TaWMo4 in Cmmm, 1 + 1 superlattice; rVV10; computed band gap 0.0 eV
ordered In0.75Al0.25As0.5P0.5 in #8, periodic 4/4 multilayer; PET-MAD-S 1.6 (machine-learned potential); volume 26 Å³ per atom
MgCdPbZnTe4 in #8, periodic 2/2 multilayer; DFT (PBE); mean distance from Cd to its 4 nearest neighbours 2.879 Å; mean distance from Pb to its 4 nearest neighbours 3.134 Å
TaNbN2 in P321; DFT (PBEsol); computed band gap 0.0 eV
ZnSnO2 in P4mm, 1 + 1 superlattice; PBE+D3(BJ) (remark: doubtful); hole mass (harmonic mean over directions) 1.013 m_e
PtSe2, two-dimensional crystal, bilayer, 0° twist, Se atop Pt; r2SCAN+rVV10; ionization potential 5.4 eV
Cd4AsPCl2 in #6, periodic 1/1 multilayer; DFT (PBEsol); mean distance from As to its 4 nearest neighbours 2.563 Å; mean distance from P to its 4 nearest neighbours 2.473 Å
ZrPtSi2 in #31; PET-OMAD-S (machine-learned potential); volume 15 Å³ per atom
LiSc in P4/mmm, 3 + 3 superlattice; LAK; density of states within about 0.4 eV of the Fermi level 1.063 states/eV per atom
WGeSi in #63; PET-OMat-S (machine-learned potential); volume 15 Å³ per atom
Mg2CdAsP in #25, periodic 3/3 multilayer; DFT (PBEsol); formation energy -0.4 eV per atom
Co2PdPtNi4 in #10, periodic 1/1 multilayer; DFT (PBEsol); mean distance from Pt to its 12 nearest neighbours 2.548 Å; mean distance from Pd to its 12 nearest neighbours 2.546 Å
AgCu2Sn in #156; DFT (PBEsol); density 8.984 g/cm³; mean distance to the nearest neighbour 2.586 Å; lattice constant a 3.000 Å; lattice constant c 8.388 Å; mean distance from Sn to its 12 nearest neighbours 2.944 Å
InBAl2Sb2AsP in Pm, 2 + 2 superlattice; MACE-MPA-0 (machine-learned potential); volume 24 Å³ per atom
GeSc2Se2Te2, two-dimensional crystal, bilayer, 180° twist, Se on top of Se; DFT (LDA); binding energy of the two layers 0.170 J/m²
K2La2BiSb in Pmm2, 2 + 2 superlattice; MACE-MPA-0 (machine-learned potential); shear modulus (Hill average) 14.47 GPa; Young's modulus (Hill average) 37.51 GPa